Simulation summary

RuPN (No. 8)
functional: N12
remark: doubtful: it includes the strain energy of another functional's geometry
total-energy difference E − E(ordered Pmn21): 52.78 meV atom⁻¹

Ru4VSc3 (No. 166), -0.75% biaxial strain parallel to (0001)
functional: DFT (r2SCAN)
cell length a: 4.411 Å
cell length c: 21.95 Å
density ρ: 7.947 g/cm^3
⟨dNN⟩: 2.640 Å
minimum first-shell distance around Ru: 2.623 Å
longest Ru bond length in the first coordination shell: 3.283 Å

AuNiS2 (P63/mmc)
functional: PET-OMat-S (machine-learned potential)
compression modulus: 86 GPa

Mo3VSe6Te2 (No. 156)
functional: mBEEF
magnetic moment per atom: 0.1 μB/atom

Cd6Zn3MgS2Te8 (No. 1)
functional: hybrid DFT (HSE06)
theoretical direct band gap: 1.579 eV

CH3SiNO (No. 62), -1% biaxial strain parallel to (001)
functional: HSE06+D3
theoretical band gap: 7.2 eV

SnCdK2Cl6 (No. 146), with the lattice vectors of K2CdSnBr6
functional: evGW0@r2SCAN
theoretical band gap: 4.7 eV

Cr2Ta3 (No. 139), +2.4% biaxial strain parallel to (001)
functional: PET-OMat-S (machine-learned potential)
strain energy: 18.33 meV atom⁻¹
mean in-plane stress (negative in compression): 7.591 GPa

Al5N2As2Sb (No. 8)
functional: PET-MAD-S 1.6 (machine-learned potential)
remark: without LO-TO splitting
highest-frequency Γ mode without LO–TO splitting: 661 cm⁻¹

In3GeBi (No. 11)
functional: hybrid DFT (HSE06)
enthalpy of formation: 0.1 eV atom⁻¹

Hf3S5Te (No. 156), +1.2% biaxial strain parallel to (0001)
functional: vdW-DF-cx
DOS within ~0.2 eV of EF: 0.215 states/eV per atom

C8H32N4O16P4 (No. 82), under 2 GPa pressure
functional: DD-r2SCANH
theoretical direct band gap: 10.21 eV

Rb3SiH7 (No. 127)
functional: DFT (r2SCAN)
mean atomic volume: 16 Å3/atom

SnVPt2Se8 (P2/m)
functional: r2SCAN+rVV10
mean atomic volume: 22 Å3/atom

RuZr2Ge2 (No. 127), under uniaxial strain of +0.5% in the [110] direction
functional: hybrid DFT (HSE06)
DOS within ~0.2 eV of EF: 0.237 states/eV per atom
strain energy: 0.376 meV atom⁻¹
uniaxial stress σ (positive in tension): 1.406 GPa

CuMgRbTe2 (No. 119), under uniaxial strain of +3% in the [110] direction
functional: DFT (PBEsol)
remark: doubtful
hole conductivity effective mass (directional harmonic mean): 0.514 m_0

Fe3Ir (P4/mmm), +2.4% biaxial strain in the (001) plane
functional: TM
theoretical band gap: 0.0 eV

NiS2 (P63mc), -2.4% uniaxial strain along [11-20]
functional: r2SCAN+D3(BJ)
cell length a: 3.322 Å
cell length c: 10.20 Å
density ρ: 4.253 g/cm^3
⟨dNN⟩: 2.233 Å
minimum first-shell distance around S: 2.232 Å
longest S bond length in the first coordination shell: 2.250 Å
lab value: unstrained NiS2 (vaesite, pyrite type, Pa-3): density = 4.45 g/cm³ (X-ray density from cell)

CaSiS3 (No. 221)
functional: DFT (PBEsol)
compression modulus: 79 GPa

Zn4CdSe4Te (No. 160), -1% biaxial strain parallel to (0001)
functional: DFT (PBEsol)
strain energy: 1.893 meV atom⁻¹
mean in-plane stress (negative in compression): -1.114 GPa

ScNi2 (Fd-3m), -2% uniaxial strain along [001]
functional: DFT (PBEsol)
DOS within ~0.2 eV of EF: 0.711 states/eV per atom
strain energy: 2.315 meV atom⁻¹
uniaxial stress σ (positive in tension): -2.799 GPa

PbAl2ZrO6 (Amm2)
functional: WC
theoretical band gap: 3.2 eV

YBa5C6 (No. 12), under uniaxial strain of -1.5% in the [010] direction
functional: DFT (PBEsol)
cell length a: 6.867 Å
lattice parameter b: 11.90 Å
cell length c: 6.994 Å
density ρ: 5.255 g/cm^3
⟨dNN⟩: 2.581 Å
minimum first-shell distance around C: 2.374 Å

SnGeAs2 (I-42d)
functional: DFT (PBEsol)
frequency of the lowest Γ-point optical mode (negative values denote imaginary frequencies): 31.79 cm⁻¹